cubic MgAgPtZn (F-43m) by r²SCAN => resistivity ρ at 300 K 6.5 μΩ·cm
tetragonal TaZnAl2 (I-4m2), on the lattice of WZnAl2 by GGA-PBEsol => resistivity ρ at 300 K 12.3 μΩ·cm
hexagonal Cu2Si (P-62m) by r²SCAN => resistivity ρ at 300 K 15.6 μΩ·cm
trigonal Ti3V3Al2C4 (P-3m1) by GGA-PBEsol => resistivity ρ at 300 K 20.8 μΩ·cm
tetragonal ZrIr2In (P4/mmm) by r²SCAN => resistivity ρ at 300 K 9.4 μΩ·cm
rhombohedral VB3 (R-3m) by GGA-PBEsol => resistivity ρ at 300 K 23.2 μΩ·cm
orthorhombic Ti2NbAl5 (Pmmm) by GGA-PBEsol => resistivity ρ at 300 K 15.3 μΩ·cm
monoclinic Ir2PtCuAl2 (C2) by GGA-PBEsol => resistivity ρ at 300 K 11.2 μΩ·cm
tetragonal CaPt3Si (I4mm) by GGA-PBEsol => resistivity ρ at 300 K 17.7 μΩ·cm
rhombohedral Ca2Pd3Si (R-3m) by GGA-PBEsol => resistivity ρ at 300 K 12.2 μΩ·cm
ZrIr2Zn (Fm-3m), on the lattice of ZrCu2Zn by GGA-PBEsol => resistivity ρ at 300 K 11.0 μΩ·cm
orthorhombic HfZrC (Pmn21) by r²SCAN => resistivity ρ at 300 K 30.1 μΩ·cm
tetragonal Hf2Ga (I4/mcm) by r²SCAN => resistivity ρ at 300 K 36.3 μΩ·cm
MgHfIrZn (F-43m) by r²SCAN => resistivity ρ at 300 K 27.4 μΩ·cm
LaPdGaSn (R3m) by GGA-PBEsol => resistivity ρ at 300 K 32.3 μΩ·cm
cubic MgScIrRh (F-43m) by GGA-PBEsol => resistivity ρ at 300 K 4.2 μΩ·cm